Task: estimate the DFT (PBE) result for ordered NiSe0.5S0.5 in P-6m2, no. 187 (1 + 1 superlattice).
Answer: near-Fermi-level density of states (DOS, window half-width ≈ 0.4 eV) 0.743 states/eV per atom

Q: What does EAM (force field) give for PdAgCo2 in P-6m2, no. 187 (1 + 1 superlattice)?
A: The polycrystalline shear modulus in the Voigt-Reuss-Hill approximation is 50.56 GPa, the aggregate Young's modulus Y (VRH) is 137.3 GPa, the C11 is 249.4 GPa, the C12 is 145.9 GPa, the C13 is 108.9 GPa and the C33 is 230.9 GPa.